Calculated properties

| Compound | Symmetry | Case | Theory | Remark | Result |
|---|---|---|---|---|---|
| Si | - | iron at an interstitial site (Fe$_{i}$), charge 0, spin 1, about Td symmetry, nucleus: Si with 4 Si at 2.35 to 2.38 Å and 1 Fe at 2.74 Å, 2.74 Å from the atom with the most spin, mean of 6 alike | DD-PBE0 on HSE06 geometries | - | integrated spin magnetization in the atom's Voronoi volume -0.025 electrons |
| quartz (SiO$_{2}$) | P3$_{2}$21 | hydrogen-phosphorus pair (H$_{i}$–P$_{Si}$), charge -1, spin 1/2, about C1 symmetry, nucleus: P with 1 H at 1.44 Å and 4 O at 1.67 to 1.77 Å, part of the defect and with the most spin | PBEsol on HSE06 geometries | this charge is never the stable one | integrated spin magnetization in the atom's Voronoi volume 0.474 electrons |
| diamond-cubic Ge | Fd-3m | interstitial Ge, at the measured lattice, charge +1, spin 1/2, about Cs symmetry, nucleus: Ge with 4 Ge at 2.43 to 2.50 Å, 3.63 Å from the atom with the most spin | DD-PBE0 on HSE06 geometries | this charge is never the stable one | integrated spin magnetization in the atom's Voronoi volume 0.062 electrons |
| beta-Si$_{3}$N$_{4}$ | - | magnesium at the silicon position (Mg$_{Si}$), charge 0, spin 1, about Cs symmetry, nucleus: Si with 4 N at 1.72 to 1.73 Å, 4.12 Å from the atom with the most spin, mean of 3 alike | r²SCAN on HSE06 geometries | - | integrated spin magnetization in the atom's Voronoi volume -0.002 electrons |
| zinc-blende Si$_{0.5}$Ge$_{0.5}$ | F-43m | native germanium interstitial (Ge$_{i}$), an ordered alloy, charge +1, spin 1/2, about Cs symmetry, nucleus: Si with 4 Ge at 2.40 to 2.41 Å, 4.62 Å from the atom with the most spin | DD-PBE0 on HSE06 geometries | this charge is never the stable one | integrated spin magnetization in the atom's Voronoi volume 0.032 electrons |
| 3C-SiC | - | vacancy-oxygen pair (Va$_{Si}$–O$_{C}$), 3C polytype, charge -1, spin 1/2, about Cs symmetry, nucleus: Si with 4 C at 1.83 to 1.91 Å, 1.83 Å from the atom with the most spin, mean of 2 alike | r²SCAN on HSE06 geometries | - | integrated spin magnetization in the atom's Voronoi volume 0.007 electrons |
| monoclinic HfO$_{2}$ | P2$_{1}$/c | chromium at the hafnium position (Cr$_{Hf}$), charge 0, spin 1, about C1 symmetry, nucleus: Hf with 7 O at 2.05 to 2.26 Å, 3.28 Å from the atom with the most spin | DD-PBE0 on HSE06 geometries | - | integrated spin magnetization in the atom's Voronoi volume 0.004 electrons |
| zinc-blende GaP | F-43m | interstitial Ga, charge 0, spin 1/2, about Cs symmetry, nucleus: P with 4 Ga at 2.30 to 2.38 Å, 2.3 Å from the atom with the most spin | HSE06 | this charge is never the stable one; the state is in doubt | integrated spin magnetization in the atom's Voronoi volume 0.063 electrons; site-projected net spin of s character (PAW sphere) 0.007 electrons; p-projected spin magnetization within the atom's PAW sphere 0.025 electrons; d-orbital spin population in the atom's PAW sphere 0.004 electrons |
| InGaZnO$_{4}$ | P2/m | cobalt at the gallium position (Co$_{Ga}$), Ga and Zn ordered in rows, charge 0, spin 2, about Cs symmetry, nucleus: O with 1 Ga at 1.88 Å, 2 Zn at 1.97 Å and 1 Co at 2.16 Å, 2.16 Å from the atom with the most spin | r²SCAN on HSE06 geometries | - | integrated spin magnetization in the atom's Voronoi volume 0.077 electrons |
| zinc-blende GaAs | F-43m | F on As's site, charge +1, spin 1/2, about Cs symmetry, nucleus: Ga with 3 As at 2.40 to 2.42 Å, 4.21 Å from the atom with the most spin | HSE06 | this charge is never the stable one | integrated spin magnetization in the atom's Voronoi volume 0.074 electrons; site-projected net spin of s character (PAW sphere) 0.003 electrons; p-projected spin magnetization within the atom's PAW sphere 0.037 electrons; d-orbital spin population in the atom's PAW sphere 0.001 electrons |
| bixbyite In$_{2}$O$_{3}$ | - | oxygen-titanium pair (O$_{i}$–Ti$_{In}$), charge 0, spin 1/2, on the In site with 6 O at a mean 2.19 Å, about C1 symmetry, nucleus: Ti with 7 O at 1.85 to 2.23 Å, part of the defect, 1.85 Å from the atom with the most spin | HSE06 | this charge is never the stable one | integrated spin magnetization in the atom's Voronoi volume -0.046 electrons; site-projected net spin of s character (PAW sphere) -0.002 electrons; p-projected spin magnetization within the atom's PAW sphere -0.003 electrons; d-orbital spin population in the atom's PAW sphere -0.046 electrons |
| monoclinic ZrO$_{2}$ | - | titanium at the zirconium position (Ti$_{Zr}$), charge +2, spin 1, about C1 symmetry, nucleus: Ti with 7 O at 1.89 to 2.17 Å, part of the defect, 2.11 Å from the atom with the most spin | DD-PBE0 on HSE06 geometries | a lower, rearranged state exists | integrated spin magnetization in the atom's Voronoi volume -0.059 electrons |
| Si2N2O | Cmc21 | vacancy of O, charge -1, spin 1/2, about C1 symmetry, nucleus: Si with 1 O at 1.64 Å and 3 N at 1.72 to 1.74 Å, 3.18 Å from the atom with the most spin | HSE06 | - | integrated spin magnetization in the atom's Voronoi volume 0.013 electrons; site-projected net spin of s character (PAW sphere) 0.006 electrons; p-projected spin magnetization within the atom's PAW sphere 0.006 electrons |
| α-Al$_{2}$O$_{3}$ | R-3c | carbon at an interstitial site (C$_{i}$), charge +1, spin 1/2, about C1 symmetry, nucleus: O with 4 Al at 1.86 to 1.91 Å, 2.36 Å from the atom with the most spin | r²SCAN on HSE06 geometries | this charge is never the stable one | integrated spin magnetization in the atom's Voronoi volume 0.021 electrons |